{"formula": "tetragonal NiPt2Zr", "sg": "P4/mmm, no. 123", "xc": "EAM (force field)", "remark": "doubtful: it relaxed to a cell whose proportions differ from the given one's by over 8%", "B0 [GPa]": 170}
{"formula": "hexagonal Al3Ga2CuMg3", "sg": "P-62m, no. 189", "xc": "HSE", "B0 [GPa]": 67}
{"formula": "orthorhombic ZnPtNb", "sg": "Cmcm, no. 63", "xc": "MACE-MPA-0 (machine-learned potential)", "remark": "doubtful: it relaxed to a cell whose proportions differ from the given one's by over 8%", "B0 [GPa]": 180}
{"formula": "orthorhombic Co4La2Si3Ge", "sg": "Amm2, no. 38", "xc": "SevenNet-l3i5 (machine-learned potential)", "B0 [GPa]": 118}
{"formula": "monoclinic Cd2Ca3SrO6", "sg": "C2, no. 5", "xc": "MACE-MPA-0+D3(BJ) (machine-learned potential)", "B0 [GPa]": 109}
{"formula": "tetragonal SnAl2ZnSb4", "sg": "I-42m, no. 121", "xc": "GGA-PBEsol", "B0 [GPa]": 50}
{"formula": "B2 GaIr", "xc": "r²SCAN", "B0 [GPa]": 246}
{"formula": "rhombohedral Pt3RhCa2", "sg": "R-3m, no. 166", "xc": "HSE", "B0 [GPa]": 144}
{"formula": "trigonal AlIn5P4As2", "sg": "P3m1, no. 156", "xc": "PET-MAD-S 1.6 (machine-learned potential)", "B0 [GPa]": 65}
{"formula": "orthorhombic NbLuO4", "sg": "Cmcm, no. 63", "xc": "SevenNet-0 (machine-learned potential)", "B0 [GPa]": 67}
{"formula": "monoclinic In2MgCl4", "sg": "C2/m, no. 12", "xc": "GGA-PBEsol", "B0 [GPa]": 12}
{"formula": "rhombohedral BiTaNa2O6", "sg": "R3, no. 146", "xc": "MACE-MPA-0 (machine-learned potential)", "B0 [GPa]": 114}
{"formula": "orthorhombic Ga3ZrHf2", "sg": "Cmmm, no. 65", "xc": "GGA-PBEsol", "B0 [GPa]": 122}
{"formula": "orthorhombic Ni3Nb", "sg": "Fmmm, no. 69", "xc": "r²SCAN", "B0 [GPa]": 229}
{"formula": "tetragonal Al4Ga2PdLa", "sg": "P4/mmm, no. 123", "xc": "PET-MAD-S 1.6 (machine-learned potential)", "B0 [GPa]": 85}
{"formula": "monoclinic Ti2In2O7", "sg": "C2/m, no. 12", "xc": "SevenNet-0 (machine-learned potential)", "B0 [GPa]": 121}
{"formula": "monoclinic HgLi2SiS2Se2", "sg": "C2, no. 5", "xc": "GGA-PBEsol", "B0 [GPa]": 41}
{"formula": "rhombohedral CuK4RbSb2", "sg": "R-3m, no. 166", "xc": "PBEsol+D4+SOC", "B0 [GPa]": 18}
{"formula": "trigonal ZrSiNbN3", "sg": "P3m1, no. 156", "xc": "GGA-PBEsol", "B0 [GPa]": 279}
{"formula": "tetragonal Ru2YB2", "sg": "I4/mmm, no. 139", "xc": "SevenNet-l3i5 (machine-learned potential)", "B0 [GPa]": 100}
{"formula": "rhombohedral Sn2GeSi", "sg": "R3m, no. 160", "xc": "GGA-PBEsol", "B0 [GPa]": 57}
{"formula": "Ga2Al5P4As3", "sg": "R3m", "xc": "PET-OMat-S (machine-learned potential)", "B0 [GPa]": 73}
{"formula": "zinc-blende GaSb", "case": "at 3 gigapascals", "xc": "GGA-PBEsol", "B0 [GPa]": 67, "lab value": "GaSb (zincblende, F-43m) at ambient pressure: bulk modulus 57 GPa"}
{"formula": "orthorhombic Zn2Mg2STe3", "sg": "Pmm2, no. 25", "xc": "MACE-MPA-0 (machine-learned potential)", "B0 [GPa]": 41}
{"formula": "hexagonal Ga2NiHf6", "sg": "P-62m, no. 189", "xc": "HSE", "B0 [GPa]": 129}
{"formula": "half-Heusler PtHfGe", "xc": "PET-MAD-S 1.6 (machine-learned potential)", "B0 [GPa]": 154}
{"formula": "monoclinic Zn3SiGe2P6", "sg": "C2, no. 5", "xc": "PET-MAD-S 1.6+D3(BJ) (machine-learned potential)", "B0 [GPa]": 80}
{"formula": "orthorhombic AgNaO", "sg": "Cmme, no. 67", "xc": "GGA-PBEsol", "B0 [GPa]": 60}
{"formula": "hexagonal PdSrTe", "sg": "P-6m2, no. 187", "xc": "PET-MAD-S 1.6 (machine-learned potential)", "B0 [GPa]": 61}
{"formula": "monoclinic SnGeSi2O8", "sg": "P2/m, no. 10", "xc": "PET-OMAD-S (machine-learned potential)", "B0 [GPa]": 246}
{"formula": "monoclinic Sn2Lu2O7", "sg": "C2/m, no. 12", "xc": "HISS", "B0 [GPa]": 133}
{"formula": "K2Na4BiAs", "sg": "Pmm2", "xc": "PET-MAD-S 1.6 (machine-learned potential)", "B0 [GPa]": 14}